{"compound": "conversion of surface-bound cyclo[C(CHCH₂)CCCHCH] to cyclo[C(CHCH)CCCHCH] by O adatoms, with OH* as co-product, on Ru(101̄5)", "method": "rev-vdW-DF2", "transition-state C–H bond length for the bond being broken [Å]": 1.35, "r(H···O) of the newly forming bond in the transition structure [Å]": 1.32, "magnitude of the TS imaginary frequency with the slab atoms held fixed [cm-1]": 1468, "net Bader charge of the adsorbate at the transition state [e]": -1.82, "ZPE correction to the forward barrier [eV]": -0.19}
{"compound": "SiO2 on the polar faces of 4H-SiC", "system": "O atom (bonded to 2 Si at 1.67 to 1.68 Å with an angle of 120°; 5.9 Å from the defect's centre; 1.0 Å into the amorphous SiO2 from the interface at the Si face (0001) of 4H-SiC) at interstitial H (charge -1; 4.7 Å into the amorphous SiO2 from the interface at the C face (000-1) of 4H-SiC) in a stack", "method": "HSE06 ΔSCF", "remark": "atoms' shifts narrowly missed their lab check; one small model of the interface", "XPS binding-energy shift of O 1s from the same atom's defect-free value [eV]": -0.51}